Within rigid-ion Morse (force field), ordered Sn0.25Ge0.5Si0.25O2 (C2/m) is found to have a V/N of 10 A^3/atom.

Au3AgIn (P3m1) (+2% biaxial strain in the (0001) plane) was studied in LDA, where its near-Fermi-level density of states (DOS, window half-width ≈ 0.2 eV) equals 0.312 states/eV per atom, its E_strained − E_unstrained equals 8.781 meV/atom and its average in-plane stress (σxx + σyy)/2 (tensile > 0) equals 3.736 GPa.